First-principles data

formula	space group	method	result
PuNi4Cd	F-43m	DFT-r2SCAN	magnetisation 0.057 T; spin polarisation at Fermi level 3 %
NpGaYO₆	P-31c	DFT-r2SCAN	magnetisation 0.099 T